DFT results

RPBE on rescaled rev-vdW-DF2 geometries gives subsurface interstitial O in the ferromagnetic Ni(111) slab (adsorbate density 4.2 O nm⁻² (2/cell), lowest-energy position of the weakest-bound atom for depths from 2.15 to 4.3 Å, remaining adsorbates on the surface) (remark: the same calculation in rev-vdW-DF2 missed its lab check on pure metals) an E$_{rel}$ with respect to O_ads of 2.75 eV.